DFT results

mBEEF predicts that the (100) CoIrTiGe surface (I-4m2) (5.8 Å slab) has a workfunction of 4.4 eV. PET-OMat-S (machine-learned potential) gives a neutral Cu-site vacancy (VCu) in Al2CuCo3 (P4mm) (24-atom cell, μ_i = μ_i(pure element)) a ΔE_f of 1.1 eV. r²SCAN+D3(BJ) gives the (010) surface of Ag2HgGeS3Te (Cm) (4.0 Å film) an electron affinity (EA) of 4.0 eV. DFT-r2SCAN predicts that InCuGd (P-62m) (remark: doubtful: it relaxed to a cell whose proportions differ from the given one's by over 8%; without LO-TO splitting) has a highest-frequency Γ mode without LO–TO splitting of 175 cm⁻¹. BLYP gives the (11-20) NbTaTi2C3 surface (R3m) (7.7 Å slab) a N(E) within ~0.2 eV of E_F of 0.560 states/eV per atom. HSE06+D3(BJ) gives Ga3InSe2S2 (P-3m1) a calculated widest gap in the density of states around E_F of 1.883 eV and a calculated energy gap between occupied and unoccupied states of 1.883 eV. DFT-r2SCAN gives the (001) CrThS3 surface (Pnma) (8.8 Å slab) (remark: not the ground state) an IP of 4.7 eV. DFT-HSE06 gives a substitutional Be impurity at the Pd site (BePd) (site 2 of 2) in TiAl3-type InPd3 (1-in-24 replacement) a substitution energy E_sub of 0.6 eV. r²SCAN+rVV10 gives a substitutional As impurity at the Si site (AsSi) in Co3Si (P63/mmc) (1-in-6 replacement) (remark: doubtful: the cells may be in different spin or electronic states, so their differences needn't come from the stated change) a substitution energy E_sub of 1.3 eV. DFT-PBEsol predicts that a (100) film of MgLa2Ga2 (about 8 Å thick (on the ordered crystal's own axes)) has an a-axis length of 4.583 Å, a lattice parameter b of 7.513 Å, an average nearest-neighbor distance of 2.935 Å and a thickness t measured between outermost atomic centres of 5.993 Å. DFT-HSE06 gives Ba5Se2S2Te (Cm) a calculated density of 4.723 g/cm3, an average nearest-neighbor distance of 3.220 Å, an a-axis length of 14.79 Å, a lattice parameter b of 6.655 Å, a cell parameter along the c axis of 10.46 Å and an angle β between the conventional lattice vectors a and c of 135.0 deg. DFT-r2SCAN gives V9S8 (P1) (remark: doubtful: the average over energy may be far from the value at the Fermi level itself, and can even change the other way) a N(E) within ~0.4 eV of E_F of 0.579 states/eV per atom.